When PbSbF9 (C2/c) is calculated with r2SCAN, the atomic volume is 16 Å³/atom.
We ran r2SCAN on spinel HgCr2O4 and found that its magnetic moment per atom is 0.9 μ_B/atom.
When Na2CdGe (P63/mmc) is calculated with r2SCAN, the computed bandgap is 0.0 eV.
We ran r2SCAN+rVV10 on In2AlI7 (P1) and found that its computed bandgap is 2.5 eV.